DFT results

Formula  Space group  System  Functional  Remark  Result
hafnium zirconium niobium nitride (HfZr3Nb2N6)  P3m1  -  MACE-MPA-0 (machine-learned potential)  -  energy of formation -1.5 eV/atom
lithium cobalt manganese oxide (Li2CoMn3O8)  R3m  biaxially strained by -0.5% in the (0001) plane  DFT-PBEsol  -  net moment 0.4 μB/atom
Br1 C2 Y3  P-3m1  -  PET-OMat-S (machine-learned potential)  without LO-TO splitting  top optical phonon 514 cm-1
cubic Li3Bi  -  -  DFT (LDA)  -  volume 18 Å³/atom
barium manganese platinum oxide (Ba3MnPtO6)  R-3c  -  PBE+U  -  volume 16 Å³/atom
Mo4 S4 Se3 Te1  Pm  -  r2SCAN+rVV10  -  volume 20 Å³/atom
GdEu2VC7  Cmcm  -  PBE+U  -  net moment 1.8 μB/atom
Y4As2Te3  P-43m  -  PET-MAD-S 1.6 (machine-learned potential)  -  energy of formation -1.1 eV/atom